{"formula": "TlSn2IrS6", "sg": "R-3, no. 148", "xc": "HSE06", "calculated VBM–CBM gap [eV]": 2.29}
{"formula": "MoCrB4", "sg": "P6/mmm, no. 191", "xc": "r2SCAN", "B_0 [GPa]": 267}
{"formula": "antifluorite Na2Se", "xc": "PBE", "net spin moment [Bohr magnetons per atom]": 0.00}
{"formula": "AgRhF6", "sg": "P-1", "xc": "r2SCAN+rVV10", "maximum local magnetic moment [μB]": 0.67, "saturation magnetization [T]": 0.23, "min(E_non-FM) − E_FM [meV per magnetic atom]": 11}
{"formula": "aragonite-type BaCO3", "xc": "PBE0", "net spin moment [Bohr magnetons per atom]": 0.00}
{"formula": "Na2VCl4", "sg": "Cmmm, no. 65", "xc": "r2SCAN+U", "ΔH_f [eV per atom]": -1.89}
{"formula": "LiLaRhO4", "sg": "I4/mcm, no. 140", "xc": "a test of r2SCAN's magnetic order (no splitting calculated)", "average altermagnetic splitting ⟨ΔE⟩ from HSE06 [eV]": 0.000}
{"formula": "CaRh4As3", "sg": "P4/mmm, no. 123", "xc": "r2SCAN", "mass per unit volume [g/cm^3]": 8.32, "energy of cohesion [eV per atom]": 4.80, "N(E_F) [per eV per atom]": 0.40}
{"formula": "Na2MgSnSe4", "sg": "P2/c, no. 13", "xc": "r2SCAN+rVV10", "mass per unit volume [g/cm^3]": 4.54, "energy relative to competing phases [meV atom⁻¹]": -10, "energy of cohesion [eV per atom]": 3.38}
{"formula": "DyI3", "sg": "P6_3/mcm, no. 193", "xc": "rev-vdW-DF2", "average volume per atom [A^3/atom]": 43.1}
{"formula": "SrHgCdF6", "sg": "P-62c, no. 190", "xc": "HSE06", "calculated VBM–CBM gap [eV]": 4.42}
{"formula": "MnCuP", "sg": "F-43m, no. 216", "xc": "r2SCAN+rVV10", "maximum local magnetic moment [μB]": 3.65, "saturation magnetization [T]": 0.00, "min(E_non-FM) − E_FM [meV per magnetic atom]": -373}